| Formula | Space group | Case | Functional | Remark | Result |
|---|---|---|---|---|---|
| lanthanum aluminum germanide (LaAlGe) | No. 109 | under 0.5 GPa | PBEsol | doubtful | density of states within about 0.2 eV of the Fermi energy 0.181 states/eV per atom |
| PtCuAl | No. 44 | - | PBEsol | - | density of states within about 0.2 eV of the Fermi energy 0.288 states/eV per atom; mean Fermi velocity ⟨v$_F$⟩ 9.231 10⁵ m/s; shear modulus (VRH average) 65.79 GPa; VRH-averaged elastic modulus E 176.7 GPa; Poisson's ratio ν$_H$ in the Hill approximation 0.343; isotropic aggregate V$_P$ 4.829 km s⁻¹ |
| MgCuO2 | P-4m2 | - | LDA | doubtful | density of states within about 0.2 eV of the Fermi energy 0.259 states/eV per atom; spin polarization near the Fermi level 36.14 % |
| α-elemental tin | - | - | r²SCAN | - | density of states within about 0.2 eV of the Fermi energy 0.025 states/eV per atom |
| IrAl$_3$ | No. 194 | under biaxial strain of -3% in the (0001) plane | PBEsol | - | density of states within about 0.2 eV of the Fermi energy 0.236 states/eV per atom; elastic strain energy 40.40 meV atom⁻¹; mean in-plane stress σ$_∥$ (positive = tensile) -15.11 GPa |
| iridium dioxide (IrO$_2$) | No. 136 | under 12 GPa | PBEsol | - | density of states within about 0.2 eV of the Fermi energy 0.447 states/eV per atom; shear modulus (VRH average) 90.97 GPa; VRH-averaged elastic modulus E 251.5 GPa; elastic tensor component C$_{11}$ 373.2 GPa; elastic tensor component C$_{12}$ 349.8 GPa; elastic tensor component C$_{13}$ 272.7 GPa |
| NbRuRhAl | P4mm | - | r²SCAN | - | density of states within about 0.2 eV of the Fermi energy 0.602 states/eV per atom; mean Fermi velocity ⟨v$_F$⟩ 4.303 10⁵ m/s |
| strontium monosilicide (SrSi) | No. 63 | using the BaSi cell parameters | r²SCAN | - | density of states within about 0.2 eV of the Fermi energy 0.317 states/eV per atom; ħω_p (directional average) 2.254 eV; (ρλ)_avg over directions 46.84 10⁻¹⁶ Ω m² |
| Al$_2$PAs | No. 166 | - | vdW-DF | - | density of states within about 0.2 eV of the Fermi energy 0.348 states/eV per atom; mean Fermi velocity ⟨v$_F$⟩ 6.646 10⁵ m/s |
| MoZrTiN3 | I4mm | - | PBE | - | density of states within about 0.2 eV of the Fermi energy 0.497 states/eV per atom |
| vanadium metal (V) | No. 229 | - | optB88-vdW | - | density of states within about 0.2 eV of the Fermi energy 1.822 states/eV per atom; mean Fermi velocity ⟨v$_F$⟩ 3.917 10⁵ m/s |
| CaC2-type lanthanum carbide | - | - | PBEsol | - | density of states within about 0.2 eV of the Fermi energy 0.327 states/eV per atom; mean Fermi velocity ⟨v$_F$⟩ 7.478 10⁵ m/s; shear modulus (VRH average) 36.11 GPa; VRH-averaged elastic modulus E 96.89 GPa; elastic tensor component C$_{11}$ 142.6 GPa; elastic tensor component C$_{12}$ 93.28 GPa |
| AgAl$_3$ | No. 139 | - | AM05 | - | density of states within about 0.2 eV of the Fermi energy 0.330 states/eV per atom; mean Fermi velocity ⟨v$_F$⟩ 13.25 10⁵ m/s |
| L12 trinickel silicide | - | uniaxial strain ∥ [110]: -2.4% | LDA | doubtful | density of states within about 0.2 eV of the Fermi energy 0.430 states/eV per atom |
| Sc$_3$InN | No. 221 | using the La$_3$InN cell parameters | PBEsol | - | density of states within about 0.2 eV of the Fermi energy 0.783 states/eV per atom; ħω_p (directional average) 2.137 eV; (ρλ)_avg over directions 25.64 10⁻¹⁶ Ω m² |
| NiAs-type SnCu | No. 194 | - | rev-vdW-DF2 | - | density of states within about 0.2 eV of the Fermi energy 0.473 states/eV per atom |